Calculated properties

Calculations on Zn₆Au₂Cu₃ (Imm2) with DFT-r2SCAN yield a worst-axis resistivity scaling figure of merit ρ0 × λ of 15.6 ×10⁻¹⁶ Ω m².
Calculations on CuBa (P6₃/mmc) with r²SCAN+rVV10 yield a nearest-neighbour spacing d(Cu–Cu) of 2.55 angstrom and a distance between the nearest barium and copper atoms of 3.28 angstrom.
Calculations on BaAg2Zn (R-3m) with DFT-r2SCAN yield an ε2 at 0.5 eV excluding the intraband (Drude) term of 53, an ε2 at 0.75 eV excluding the intraband (Drude) term of 48, an ε2 at 1 eV excluding the intraband (Drude) term of 27, an ε2 at 1.25 eV excluding the intraband (Drude) term of 18, an ε2 at 1.5 eV excluding the intraband (Drude) term of 14 and an ε2 at 2 eV excluding the intraband (Drude) term of 7.1.
With r²SCAN+rVV10, we obtain for C₁₈H₁₅ClN₂ (P1̄) a computed smallest valence-to-conduction band separation at the same k-point of 2.51 eV.
With DFT-r2SCAN, we obtain for Cu₄RhSc₅ (P4/mmm) an average volume of scandium atoms by Bader partitioning of 11.3 Å³, an average volume of rhodium atoms by Bader partitioning of 24.3 Å³ and an average volume of copper atoms by Bader partitioning of 22.0 Å³.
Calculations on C13H13AgN4O3S (P-1) with r²SCAN+rVV10 yield a distance between the nearest carbon and hydrogen atoms of 1.08 angstrom, a distance between the nearest carbon and nitrogen atoms of 1.29 angstrom, a nearest-neighbour spacing d(C–C) of 1.38 angstrom, a distance between the nearest oxygen and sulfur atoms of 1.46 angstrom and a distance between the nearest silver and nitrogen atoms of 2.16 angstrom.
With DFT-r2SCAN, we obtain for HfMnP (Pnma) a stiffness coefficient c11 of 323 GPa, a stiffness coefficient c12 of 144 GPa, a stiffness coefficient c13 of 80.3 GPa, a stiffness coefficient c22 of 302 GPa, a stiffness coefficient c23 of 108 GPa and a stiffness coefficient c33 of 309 GPa.
With DFT-r2SCAN, we obtain for Ba3Ag9Al2 (Immm) a L* value of 82, a CIELAB red-green coordinate a* of 0.00, a CIELAB yellow-blue coordinate b* of 4 and a C* value in CIELAB color space of 4.
Calculations on Ga₅Cu₃Ca₂ (P4̄m2) with DFT-r2SCAN yield an electric field gradient Vzz at Ca of -0.72 ×10²¹ V/m², an asymmetry parameter of the electric field gradient at Ca of 0.60, a Ca quadrupolar coupling constant CQ (absolute value) of 0.708 MHz and a highest zero-field quadrupole resonance frequency of the Ca nuclei of 0.146 MHz.
With DFT-r2SCAN, we obtain for Zr₈Sc₂O₁₉ (P4̄m2) an n-type DOS effective mass of 1.1 mₑ, an effective density of states for electrons at T = 300 K of 2.9e+19 per cm³, an energy separation between the two lowest conduction bands of 1.35 eV, a hole effective mass mp* of 6.5 mₑ, a density of states effective mass of holes of 6.8 mₑ and an effective density of states in the valence band at 300 K of 4.4e+20 per cm³.
With r²SCAN+rVV10 shifted to the HSE06 gap, we obtain for Bi₂DyTl₃Se₆ (C2/m) a long-wavelength limit of the optical refractive index n∞ of 3.47, an electronic contribution to the dielectric constant of 12.0, a 589 nm refractive index of 4.55, a birefringence in the long-wavelength limit of 0.072, a Δn at 589 nm of 0.222 and a photon energy hν at the 1 per micron onset of direct absorption of 1.87 eV.
Calculations on Sn₆Co₇Ti₄ (R3̄m) with DFT-r2SCAN yield an average volume of titanium atoms by Bader partitioning of 11.3 Å³, an average volume of cobalt atoms by Bader partitioning of 14.5 Å³ and an average volume of tin atoms by Bader partitioning of 20.9 Å³.